{"formula": "monoclinic Ta2Nb3C4", "sg": "C2/m, no. 12", "xc": "DFT (r2SCAN)", "shear modulus of elasticity [GPa]": 169, "Young's modulus (Y) [GPa]": 417, "Poisson ratio (ν)": 0.24, "crystal density [g/cm^3]": 10.4, "bulk modulus (K) [GPa]": 261, "universal elastic anisotropy (AU)": 0.19}
{"formula": "monoclinic Ba3Sr4Mg2", "sg": "C2/m, no. 12", "xc": "DFT (r2SCAN)", "shear modulus of elasticity [GPa]": 7.4, "Young's modulus (Y) [GPa]": 18.5, "Poisson ratio (ν)": 0.25, "crystal density [g/cm^3]": 2.93, "bulk modulus (K) [GPa]": 12.2, "universal elastic anisotropy (AU)": 0.96}
{"formula": "tetragonal Ba2Ca2BiPO", "sg": "I4mm, no. 107", "xc": "r2SCAN+rVV10", "shear modulus of elasticity [GPa]": 30.3, "Young's modulus (Y) [GPa]": 74.8, "Poisson ratio (ν)": 0.23, "crystal density [g/cm^3]": 5.13, "bulk modulus (K) [GPa]": 46.2, "universal elastic anisotropy (AU)": 0.58}
{"formula": "orthorhombic NbVNi6", "sg": "Pmm2, no. 25", "xc": "DFT (r2SCAN)", "shear modulus of elasticity [GPa]": 85.2, "Young's modulus (Y) [GPa]": 228, "Poisson ratio (ν)": 0.34, "crystal density [g/cm^3]": 8.98, "bulk modulus (K) [GPa]": 234, "universal elastic anisotropy (AU)": 0.51}